{"formula": "delta′-LiAl₃(1 1 1) slab", "sg": "Pm-3m", "case": "11.6 Å film", "xc": "LDA (VWN)", "calculated band gap [eV]": 0.00}
{"formula": "Cu2 S3 Sn1(0 1 0) slab", "sg": "Cc", "case": "5.6 Å film", "xc": "r2SCAN", "calculated band gap [eV]": 0.00}
{"formula": "Ge1 Si5 W3(0 1 0) slab", "sg": "Fmm2", "case": "6.8 Å film", "xc": "LDA", "calculated band gap [eV]": 0.00}
{"formula": "Cd2 Cl6 Hg1", "sg": "C2/m", "xc": "LDA", "calculated band gap [eV]": 2.35}
{"formula": "HfZrS4", "sg": "P2/m", "xc": "HSE06@PBE", "calculated band gap [eV]": 1.61}
{"formula": "Pd1 Te2", "case": "(10-10) slab, about 11 Å thick, with S for the outermost Te", "xc": "PBE", "calculated band gap [eV]": 0.00}
{"formula": "ZrTa4C5", "sg": "C2/m", "case": "(100) surface, 18.3 Å film", "xc": "PBEsol", "calculated band gap [eV]": 0.00}
{"formula": "Ge1 Si1", "sg": "P-6m2", "xc": "PBEsol0", "calculated band gap [eV]": 1.48, "lab value": "Si0.5Ge0.5 (alloy, amorphous): optical gap 1.45 eV (film, hydrogenated a-Si,Ge:H, about 50 at.% Ge, glow discharge, Tauc plot)"}